Calculated properties

r2SCAN run on amorphous In-Ga-Zn-O (In:Ga:Zn = 2:1:2), Ga atom (bonded to 5 O; 3.41 Å from the defect) at interstitial H (charge -1; as H on metal; nearest metals Zn at 1.8 Å, In at 1.9 Å, Zn at 2.4 Å, In at 3.3 Å and Zn at 3.4 Å) (remark: such values missed their lab check; a learned potential made the glass; usually not the lowest form at this charge) finished: ⁷¹Ga C_Q = 15.2 MHz, asymmetry parameter η of the electric field gradient tensor = 0.71
LC-ωPBE-D3(BJ)/SMD//B3LYP-D4 with no outer waters run on aqueous conversion of [Ni(S2O3)(H2O)5] (octahedral, triplet, ligand bound by 1 S) to [Ni(S2O3)(H2O)4] (octahedral, triplet, ligand bound by 1 S and 1 sulfuryl O), balanced by liquid water; ligand, in any protonation state: thiosulfate (remark: not checked against measurements) finished: Gibbs energy change under standard-state conditions at 25 °C = 0.2 kJ mol⁻¹